Calculated properties

Compound	Symmetry	Case	Method	Result
Ag5Hf2F13	C2/m	-	HSE06	calculated band gap Eg 3.80 eV
Ag17Bi	C2/m, monoclinic	-	r2SCAN	magnetic moment 0.00 μ_B/atom
YThSi2	P21/m	(10-2) surface	r2SCAN	γ_surf 1.26 J m-2
NbRuGe	Pnma, orthorhombic	-	r2SCAN	volume per atom 15.5 Å³/atom
Cs6NaPb5Br18 (10-1)	P-1, triclinic	-	r2SCAN+rVV10	γ_surf 0.27 J m-2
In7Ga16ReN24	Pm	(101) surface	r2SCAN	γ_surf 1.53 J m-2
W2Pt2C	P-3m1	(01-11) surface	r2SCAN	γ_surf 1.55 J m-2
PbGaF7	P21, monoclinic	-	r2SCAN+rVV10	shear modulus G 48 GPa; elastic modulus (E) 117 GPa
NaCa6LaCd7As6Se6	Pm, monoclinic	-	r2SCAN+rVV10	calculated band gap Eg 0.51 eV
RaPd5	P6/mmm, hexagonal	-	r2SCAN	theoretical density 10.59 g cm⁻³; formation energy with respect to competing phases -17 meV atom⁻¹; cohesion energy 3.96 eV atom⁻¹; electronic DOS g(EF) 0.94 per eV per atom
BaCaGa4O8	Imm2	-	HSE06	calculated smallest direct band-gap energy Eg,dir 4.89 eV; calculated energy gap including spin-orbit interaction 4.89 eV
YPt2	Fd-3m, cubic	-	PBEsol, with faces that a learned potential relaxed and DFT didn't	5 nm particle formation energy from slabs optimized with a machine learning potential rather than DFT -0.820 eV atom⁻¹